Te2SO9 (Cmmm), at a pressure of 8 GPa; PBEsol; D(E) averaged from about 0.4 eV below to about 0.4 eV above EF: 0.210 states/eV per atom
Zr2TaGeO8 (P-4m2); PBE (remark: doubtful); D(E) averaged from about 0.4 eV below to about 0.4 eV above EF: 0.201 states/eV per atom
iron carbide (Pnma); PBEsol (remark: doubtful); D(E) averaged from about 0.4 eV below to about 0.4 eV above EF: 0.893 states/eV per atom
W2Ta2GeSi7 (Imm2); r2SCAN; D(E) averaged from about 0.4 eV below to about 0.4 eV above EF: 0.239 states/eV per atom
Mo3NbS8 (Imm2), under biaxial strain of +1.6% in the (010) plane; GFN1-xTB (tight binding); D(E) averaged from about 0.4 eV below to about 0.4 eV above EF: 0.323 states/eV per atom; ΔE vs. the undeformed cell: 5.021 meV atom⁻¹; mean in-plane normal stress in the tension-positive convention: 2.634 GPa
Al5InN3As3 (P3m1), at a pressure of 8 GPa; PBE; D(E) averaged from about 0.4 eV below to about 0.4 eV above EF: 0.259 states/eV per atom
WNbSe2Te2 (P3m1), -1.6% biaxial strain in the (0001) plane; LDA (remark: doubtful); D(E) averaged from about 0.4 eV below to about 0.4 eV above EF: 0.505 states/eV per atom
TaSiC2 (P3m1); PBE+SOC; D(E) averaged from about 0.4 eV below to about 0.4 eV above EF: 0.341 states/eV per atom
MoCrN2 (P-3m1), 62% unlike-species pairs, P-3m1 ordering; r2SCAN (remark: doubtful: the cells may differ in a second way, such as a distortion that only some of them made, so their differences needn't come from the stated change); D(E) averaged from about 0.4 eV below to about 0.4 eV above EF: 0.564 states/eV per atom
tetragonal CoLa2O4 (I4/mmm), FM ordering; PBEsol (remark: doubtful: the average over energy may be far from the value at the Fermi level itself, and can even change the other way); D(E) averaged from about 0.4 eV below to about 0.4 eV above EF: 0.328 states/eV per atom
NbHf2TiO8 (P2), uniaxially strained by -0.75% along [010]; PBEsol (remark: doubtful: the average over energy may be far from the value at the Fermi level itself, and can even change the other way); D(E) averaged from about 0.4 eV below to about 0.4 eV above EF: 0.330 states/eV per atom; DOS spin polarization near EF: 52.10 %
Sn (Pm-3m); vdW-DF2; D(E) averaged from about 0.4 eV below to about 0.4 eV above EF: 0.712 states/eV per atom